Computed values

BrIn7MoSb15Sn4Zn4 (space group P1) | r2SCANh | formation energy -0.14 eV/atom